First-principles data

LDA run on Hf5Co4Ni (P4/mmm) finished: density of states within about 0.2 eV of the Fermi energy = 0.975 states/eV per atom, maximum local spin moment = 0.000 μ_B
PBE run on ScNi5 (P6/mmm), (10-10)-plane biaxial strain: +2.4% finished: density of states within about 0.2 eV of the Fermi energy = 1.032 states/eV per atom, spin polarization near the Fermi level = -34.88 %, maximum local spin moment = 0.376 μ_B, strain energy per atom = 12.81 meV atom⁻¹, average of the two in-plane principal stresses (tension taken as positive) = 6.460 GPa
SCAN run on ZnCdAl (P4mm) finished: density of states within about 0.2 eV of the Fermi energy = 0.263 states/eV per atom, mean Fermi speed = 10.89 10⁵ m/s
r²SCAN run on LiPt7 (Fm-3m), -0.8% axial strain in the [110] direction finished: density of states within about 0.2 eV of the Fermi energy = 1.060 states/eV per atom, strain energy per atom = 0.774 meV atom⁻¹, uniaxial stress (tension positive) = -2.143 GPa
PBE run on Zn3NCl3 (Pm-3m) (remark: doubtful) finished: density of states within about 0.2 eV of the Fermi energy = 0.023 states/eV per atom
PBEsol run on Sr2SnPbO6 (P4/mmm) (remark: doubtful) finished: density of states within about 0.2 eV of the Fermi energy = 0.024 states/eV per atom
WC run on WC-type VN (P-6m2), +3% uniaxial strain along [1-100] finished: density of states within about 0.2 eV of the Fermi energy = 0.157 states/eV per atom
PBEsol+D3(BJ) run on InGa3P3Sb (Pmm2), -1.2% uniaxial strain along [100] (remark: doubtful) finished: density of states within about 0.2 eV of the Fermi energy = 0.032 states/eV per atom